First-principles data

When Sr2HfSe4 (Pbam, No. 55) is calculated with HSE06, the computed energy band gap is 1.82 eV.

We ran HSE06 on AgReO4 (I41/a) and found that its computed smallest direct gap is 3.73 eV.

We ran r2SCAN+rVV10 on Fe3Te (P4/nmm) and found that its volumetric mass density is 6.89 g/cm^3, its formation energy with respect to competing phases is 128 meV/atom, its atomization energy per atom is 4.24 eV per atom and its electronic density of states at the Fermi level N(EF) is 0.89 per eV per atom.

We ran HSE06 on Li11Sb2N7 (P1, No. 1) and found that its computed smallest direct gap is 2.99 eV.